Calculated properties

Within r²SCAN's bands fitted to HSE06's (with spin-orbit coupling), ordered Mg$_{0.5}$Hg$_{0.25}$Zn$_{0.25}$Se in I$\bar{4}$2m, No. 121 is found to have a band gap of the bands used, in HSE06 with spin-orbit coupling of 2.02 eV.
Co$_2$P$_2$O$_7$ in P2$_1$/c, No. 14 was studied in r²SCAN+U, where its density equals 4.09 g/cm³ and its energy above competing phases equals -15 meV/atom.
Within r2SCAN, the RaAl(BO$_3$)F$_2$ (0001) surface in P$\bar{6}$2c, No. 190 is found to have a surface energy of 0.61 J/m².
Within r²SCAN+rVV10, HgHS in P2$_1$/c, No. 14 is found to have a density of 6.61 g/cm³, an energy above competing phases of 283 meV/atom and a cohesive energy of 1.94 eV/atom.
SrNi$_2$Ir$_3$ in P6/mmm, No. 191 (wavelength: 633, thickness: 10) was studied in PBEsol, where its yellowness b* equals -4, its chroma C* equals 4, its share of sunlight that a flat surface absorbs equals 29 %, its transmittance of daylight through a film 10 nm thick equals 13 %, its width of the hyperbolic range of photon energy equals 0.00 eV and its contrast of the reflectance between polarisations at 633 nm equals 0 points.
Within r²SCAN+U, β-NiUO$_4$ is found to have a computed band gap of 1.81 eV.
the AgZn$_2$InS$_4$ (102) surface in I$\bar{4}$, No. 82 was studied in r²SCAN+rVV10, where its surface energy equals 0.63 J/m².
CaSmMgNbO6 in Pc was studied in r2SCAN, where its density equals 5.59 g/cm³ and its energy above competing phases equals -6 meV/atom.